| Crystal | Space group | Case | Theory | Remark | Result |
|---|---|---|---|---|---|
| HgAsP | P3m1 | - | rVV10 | doubtful: the average over energy may be far from the value at the Fermi level itself, and can even change the other way | electronic density of states near the Fermi level (within about 0.4 eV) 0.052 states/eV per atom |
| InPtMg2Sr | I4mm | Ag-for-In substitution, 1 out of 5 | HSE | - | electronic density of states near the Fermi level (within about 0.4 eV) 0.434 states/eV per atom |
| BaScV2O8 | P-3m1 | - | EV93 | - | electronic density of states near the Fermi level (within about 0.4 eV) 0.776 states/eV per atom; maximum spin magnetic moment on a single atom 0.001 μB |
| Pt8Ti | I4/mmm | Au-for-Pt substitution (next to 11 Pt and 1 Ti), Au doping level: 12.5% | r²SCAN | - | electronic density of states near the Fermi level (within about 0.4 eV) 0.770 states/eV per atom |
| Nb3VGa2C2 | P3m1 | Al substituting for Ga (next to 6 Ga, 3 Nb and 3 V), 1 in 8 | HSE | - | electronic density of states near the Fermi level (within about 0.4 eV) 0.344 states/eV per atom |
| Sn2Ba2S3O3 | Fmmm | - | r²SCAN | doubtful | electronic density of states near the Fermi level (within about 0.4 eV) 0.243 states/eV per atom |
| PtCoSe4 | - | neutral vacant Co site in a sheet, 36 atoms per supercell | r²SCAN | - | electronic density of states near the Fermi level (within about 0.4 eV) 0.482 states/eV per atom |
| Ca2Ni3GaSi4 | C222 | - | r²SCAN | - | electronic density of states near the Fermi level (within about 0.4 eV) 0.383 states/eV per atom |